{"compound": "thortveitite (Sc₂Si₂O₇)", "space_group": "C2/m, No. 12", "method": "GGA-PBE", "shortest Si nearest-neighbour distance [Å]": 1.624, "d_max from Si to its first coordination shell [Å]": 1.648}
{"compound": "SnSi₄C₂Ge₃", "space_group": "Cm, No. 8", "method": "r²SCAN", "shortest Si nearest-neighbour distance [Å]": 1.891, "d_max from Si to its first coordination shell [Å]": 2.080}
{"compound": "PbSi₃C₂Ge₂", "space_group": "Cm, No. 8", "method": "GGA-PBEsol", "shortest Si nearest-neighbour distance [Å]": 1.839, "d_max from Si to its first coordination shell [Å]": 1.949}
{"compound": "SnCSi₂O₈", "space_group": "C2, No. 5", "method": "GGA-PBE", "shortest Si nearest-neighbour distance [Å]": 1.634, "d_max from Si to its first coordination shell [Å]": 1.656}
{"compound": "Pt2Ni2SiGe3", "space_group": "Pm", "method": "GGA-PBE", "shortest Si nearest-neighbour distance [Å]": 2.341, "d_max from Si to its first coordination shell [Å]": 2.927}
{"compound": "Ti₃WSi₃Ge", "space_group": "Pm, No. 6", "method": "r²SCAN", "shortest Si nearest-neighbour distance [Å]": 2.586, "d_max from Si to its first coordination shell [Å]": 3.018}
{"compound": "Ni₂Pd₂GeSi₃", "space_group": "Pm, No. 6", "method": "GGA-PBE", "shortest Si nearest-neighbour distance [Å]": 2.346, "d_max from Si to its first coordination shell [Å]": 2.779}
{"compound": "ordered Sn₀.₅Si₀.₅O₂", "space_group": "C2, No. 5", "method": "GGA-PBE", "shortest Si nearest-neighbour distance [Å]": 1.623, "d_max from Si to its first coordination shell [Å]": 1.641}
{"compound": "ordered Si₀.₂₅Ge₁.₇₅Mo", "space_group": "Pm, No. 6", "method": "GGA-PBEsol", "shortest Si nearest-neighbour distance [Å]": 2.485, "d_max from Si to its first coordination shell [Å]": 2.656}
{"compound": "Si₈CGe₇", "space_group": "C2, No. 5", "method": "r²SCAN", "shortest Si nearest-neighbour distance [Å]": 1.971, "d_max from Si to its first coordination shell [Å]": 2.410}
{"compound": "NiTi₃Si₄", "space_group": "Pm, No. 6", "method": "GGA-PBEsol", "shortest Si nearest-neighbour distance [Å]": 2.274, "d_max from Si to its first coordination shell [Å]": 3.036}
{"compound": "NiPtCo₂Si₄", "space_group": "Pm, No. 6", "method": "GGA-PBEsol", "shortest Si nearest-neighbour distance [Å]": 2.227, "d_max from Si to its first coordination shell [Å]": 2.704}
{"compound": "CoPdSi₂", "space_group": "P2₁/m, No. 11", "method": "GGA-PBE", "shortest Si nearest-neighbour distance [Å]": 2.270, "d_max from Si to its first coordination shell [Å]": 2.584}